r²SCAN+rVV10 gives the Rh_4 cluster on α-cristobalite SiO2(101) (4.9 NH2/nm²) (most stable structure that is 3D or stands on the surface) (remark: may include a change of the surface itself; the surface is metastable, as it has a lower form) a min. d(Rh–Rh), intracluster of 2.39 Å, a nearest-neighbour distance to surface H of 2.12 Å, a Q_Bader of the cluster of -0.13 e, a Hirshfeld-partitioned net spin moment on the supported cluster of 0.0 μ_B and an energy to detach the cluster from the support with its shape held frozen (positive if bound) of 2.75 eV.
RPBE gives diffusion of the pair of substitutional Cl and a vacancy on Ru sites along the Σ3 (112)[1-10] symmetric tilt grain boundary in CsCl-type RuAl (remark: not checked against measurements) a defect segregation energy with respect to bulk RuAl (negative = bound) of -1.50 eV.